First-principles data

1. SiC (F-43m, No. 216), He interstitial at the C-core Lomer dislocation, Burgers vector 1/2⟨110⟩, line along ⟨110⟩, glide plane (001), core structure: 5/7 ring, one defect per 12.3 Å of line: r2SCAN (remark: the crystal between the cell's cores is strongly sheared) shortest interatomic distance to He at the core in charge state 0 2.19 angstrom, Löwdin atomic charge of He at the dislocation core (defect charge state 0) 0.05 e, distance of the lowest-energy site from the dislocation core centre, charge state 0 0.8 angstrom, excess Voronoi volume, in the undecorated dislocation core, of the lowest-energy site for defect charge 0 1.1 %
2. Ge (Fd-3m, No. 227), helium interstitial at the 90° Shockley partial, Burgers vector 1/6⟨112⟩, line along ⟨110⟩, glide plane (111), core structure: glide set, with the double-period reconstruction, one defect per 16.1 Å of line: r2SCAN shortest interatomic distance from He in the bulk crystal (charge state 0) 2.51 angstrom, net charge on the helium atom from Löwdin population analysis, for the bulk defect with total charge 0 0.05 e, relaxation volume in the bulk, charge state 0 4.7 Å3